First-principles data

Calculations on ordered Mg0.25Zn0.75O (Cmmm) (ε_[100] = -1.6%, uniaxial) with rigid-ion Morse (force field) yield a strain energy per atom of 2.137 meV/atom and a uniaxial stress (tension positive) of -4.728 GPa.
Calculations on ordered PbCdS1.5Se0.5 (R-3m) (applied [1-100]–[0001] shear of +2.4%) with PBEsol yield a strain energy per atom of 1.511 meV/atom and a shearing stress (τ) of 0.871 GPa.